First-principles data

formula  symmetry  theory  result
tetragonal Pd<sub>2</sub>ScY  P4/mmm, No. 123  r²SCAN  d<sub>NN</sub>(Sc–Pd) 2.85 angstrom; d<sub>NN</sub>(Y–Pd) 3.04 angstrom
orthorhombic F<sub>7</sub>Na<sub>2</sub>NiV  Imma, No. 74  r2SCAN+U  d<sub>NN</sub>(V–F) 1.94 angstrom; d<sub>NN</sub>(Ni–F) 1.96 angstrom; d<sub>NN</sub>(Na–F) 2.21 angstrom
tetragonal AlAuHg<sub>2</sub>Se<sub>4</sub>  I-42m, No. 121  r2SCAN+rVV10  d<sub>NN</sub>(Al–Se) 2.40 angstrom; d<sub>NN</sub>(Au–Se) 2.61 angstrom; d<sub>NN</sub>(Hg–Se) 2.66 angstrom
tetragonal OTeU  P4/nmm, No. 129  r²SCAN  d<sub>NN</sub>(U–O) 2.37 angstrom; d<sub>NN</sub>(U–Te) 3.23 angstrom
Sr2PdCu4Ga3  P-4m2  r²SCAN  d<sub>NN</sub>(Cu–Ga) 2.45 angstrom; d<sub>NN</sub>(Pd–Cu) 2.55 angstrom; d<sub>NN</sub>(Sr–Cu) 3.23 angstrom
tetragonal InPd<sub>2</sub>SiSr  P4/nmm, No. 129  r²SCAN  d<sub>NN</sub>(Pd–Si) 2.41 angstrom; d<sub>NN</sub>(Pd–In) 2.82 angstrom; d<sub>NN</sub>(Sr–Pd) 3.29 angstrom
triclinic Ag<sub>2</sub>BaBr<sub>8</sub>Np  P-1, No. 2  r2SCAN+U  d<sub>NN</sub>(Ag–Br) 2.61 angstrom; d<sub>NN</sub>(Np–Br) 2.76 angstrom; d<sub>NN</sub>(Ba–Br) 3.20 angstrom
monoclinic Br<sub>2</sub>CsFGe  Cm, No. 8  r2SCAN+rVV10  d<sub>NN</sub>(Ge–F) 1.81 angstrom; d<sub>NN</sub>(Ge–Br) 2.63 angstrom; d<sub>NN</sub>(Cs–Br) 3.68 angstrom